First-principles data

tetragonal (P4mm) BaTiO3(001) sandwiched between short-circuited Ir(001) electrodes, 16 cation planes thick, ending in TiO2 below and BaO above, fcc Ir strained to fit the film, abrupt single-domain model, at the bottom electrode; r2SCAN+rVV10 (remark: this method missed its lab check; carriers spilled into the film in r2SCAN+rVV10, so barriers and fields reflect a pinned band edge, not the interface; includes any change in the interface's bonding); change in electron Schottky barrier height on polarization reversal (P away from minus toward the electrode): 0.67 eV; thick-film-scaled change in the interfacial barrier EC − EF on ferroelectric switching (P away from minus toward the electrode): 0.66 eV; screening length λ_eff: 0.085 Å
the Cu vacancy on fcc Cu(110), ideal cut; PBEsol + transition-state theory with r2SCAN vibrations (remark: the same calculation in r2SCAN missed its lab check on pure metals' adatoms); log10 of the defect diffusivity perpendicular to [-110] in cm²/s at 300 °C: -9.5; log10 of the surface mass-transport diffusion coefficient δD across [-110] in cm³/s at 100 °C: -26.4; log10 of the surface mass-transport diffusion coefficient δD across [-110] in cm³/s at 300 °C: -20.2; log10 of the surface mass-transport diffusion coefficient δD across [-110] in cm³/s at 400 °C: -18.5
As dangling bond (backed by two Ga) with added Cl near the interface of Al2O3 on As-terminated GaAs(001), 0.7 Å into the GaAs from interface 1, the upper As-terminated (001) face of GaAs against Al2O3; r²SCAN (remark: one site in one model; shallow levels aren't counted; a lower structure may be missing; the passivant doesn't stay bonded at the defect; the defect moves or rebonds away from this site); sole stable charge state within the GaAs band gap: 0.00 e
monoclinic HfO2 (P21/c), interstitial Rh, net spin 0 μB at charge +3 and 1 μB at charge +2; r²SCAN (remark: this method missed its lab check); (2+/3+) level relative to the valence band maximum: 0.68 eV; (2+/3+) level's depth below the conduction band minimum: 3.91 eV
anatase TiO2 co-doped with 1 La on Ti and 1 F on O sites per 8 formula units, lowest arrangement found, stress-free, space group Cm, the ideal anatase cell's axes a ≤ b; LDA (remark: not checked against measurements; functionals give different space groups; the cell is polar, so this may be a frozen ferroelectric's response; includes local shifts around the defects); polarization estimated from nominal ionic charges: 7.7 μC cm⁻²
substitutional S on the Co sublattice at the Σ5 (310)/[001] STGB in fluorite CoSi2, one solute atom per 0.89 nm²; GGA-PBEsol (remark: not checked against measurements; a lower, rearranged form isn't counted); energy change on moving the solute from a substitutional site in bulk CoSi2 to the most stable segregation site: -0.41 eV
wurtzite BN, 180° domain wall, (21-30) wall plane, an IDB* with a kink every 2½ cells, whose step moves those kinks, at -4% biaxial strain across the polar axis; HSE06 on r2SCAN+rVV10 geometries (remark: not checked against measurements); domain wall energy: 1111.0 mJ/m²; areal energy barrier for rigid domain-wall motion by one step: 734.2 mJ/m²
gaseous Ru(OH), name: hydroxoruthenium; binary-encounter-Bethe (BEB) theory on Hartree-Fock orbitals with an ωB97M-V threshold (remark: not checked against measurements; Hartree-Fock's electronic state may differ from DFT's); maximum total ionisation cross section by electron impact: 8.44 Å²; incident electron energy at maximum ionization cross section: 78 eV
gaseous TiBr3, name: titanium tribromide; ωB97M-V//ωB97X-D3(BJ); change in cation energy upon geometry optimization from the neutral structure: -0.26 eV; anion relaxation energy (E_relaxed − E_neutral geometry): -0.44 eV
zinc-blende SiGe (F-43m), B on Si's site next to a vacancy of Si, an ordered alloy, charge 0, spin 1/2, about Cs symmetry; PBEsol on HSE06 geometries; total spin population on the B atoms: 0.01 electrons; total spin population on the Ge atoms: 0.63 electrons; total spin population on the Si atoms: 0.36 electrons
gaseous GaMeEt, name: ethyl(methyl)gallium; binary-encounter-Bethe (BEB) theory on Hartree-Fock orbitals with an ωB97M-V threshold (remark: not checked against measurements); rate coefficient for ionization by electron impact (Maxwell–Boltzmann distribution, k_BT_e = 2 eV): 7.7e-16 m³/s; rate coefficient for ionization by electron impact (Maxwell–Boltzmann distribution, k_BT_e = 3 eV): 4.1e-15 m³/s; rate coefficient for ionization by electron impact (Maxwell–Boltzmann distribution, k_BT_e = 5 eV): 2e-14 m³/s; rate coefficient for ionization by electron impact (Maxwell–Boltzmann distribution, k_BT_e = 10 eV): 9.1e-14 m³/s
a-InGaZnO (In:Ga:Zn = 1:2:1), Ga atom (neighbours O at 1.94, 1.94, 2.00 and 2.09 Å; nearest metal Zn at 2.90 Å; 1.97 Å from the defect) with the most spin in its sphere at an O vacancy holding two H (charge +1; as H2; the missing O was bonded to 1 In, 1 Ga and 1 Zn; nearest metals Ga at 2.0 Å, Zn at 2.0 Å, In at 2.9 Å, Ga at 3.1 Å and Ga at 3.2 Å); LAK on r2SCAN geometries (remark: not checked against measurements; a learned potential made the glass; the isotropic part lacks core polarization; this form is never the stable one in HSE06); ⁶⁹Ga Fermi-contact hyperfine constant: 2074 MHz; principal ⁶⁹Ga hyperfine coupling constant of smallest magnitude: 2001 MHz; intermediate-magnitude principal value of the ⁶⁹Ga hyperfine tensor: 2002 MHz; ⁶⁹Ga hyperfine coupling Azz (largest-magnitude principal value): 2219 MHz
Cd + Lu system (two neutral atoms in free space), lowest electronic state found; scalar-relativistic r2SCAN; highest occupied molecular orbital energy at a separation of 0.9 Å: -3.83 eV; highest occupied molecular orbital energy at a separation of 1 Å: -3.71 eV; highest occupied molecular orbital energy at a separation of 1.1 Å: -3.59 eV; highest occupied molecular orbital energy at a separation of 1.2 Å: -3.46 eV; highest occupied molecular orbital energy at a separation of 1.3 Å: -4.33 eV; highest occupied molecular orbital energy at a separation of 1.4 Å: -4.32 eV
a-InGaZnO (In:Ga:Zn = 1:3:2), Ga atom (neighbours O at 1.78, 1.83, 1.88 and 2.04 Å; nearest metal Ga at 2.85 Å; 3.0 Å from the defect) at an O vacancy (charge +2; the missing O was bonded to 1 In and 2 Ga; nearest metals Ga at 2.2 Å, In at 2.6 Å, Ga at 3.0 Å, Zn at 3.4 Å and In at 3.5 Å); HSE06 on r2SCAN geometries (remark: such values missed their lab check; a learned potential made the glass; includes a lasting rearrangement of the glass); ⁷¹Ga QCC (C_Q): 32.7 MHz; EFG tensor asymmetry: 0.28
Mo(110)-(2×1)-O (θ = 1/2, 3-fold hollow sites), surface O atom (bonded to 3 Mo, and to Si of the adsorbate; 0.3 Å above the adsorbate-free surface's top heavy atom; one of 2 alike) beside reacted Si2Cl6 (split into Cl4Si2 (on O) and 2 × Cl (on Mo)), coverage 0.89 per nm²; r2SCAN on r2SCAN+rVV10 geometries (remark: other products may be lower); ground-state QTAIM charge of O: -1.45 e; final-state partial charge on O from Bader analysis, including the charge of the core hole: -0.92 e; highest minus lowest initial-state O 1s core-level shift (CLS) among like atoms: 0.15 eV
HfAl (No. 63), random distribution of aluminum vacancies, 6.2 per 100 lattice sites, or 12% of the Al sites; r2SCAN on PBEsol geometries; estimated relative weight of Hf states in the Fermi-level PDOS: 93 %; estimated relative weight of Al states in the Fermi-level PDOS: 7 %